Formula & Symmetry & Functional & Volume per atom [Å³/atom] \\
\hline
CuIn₃Pd₂ & P3̄m1 & r²SCAN & 17.2 \\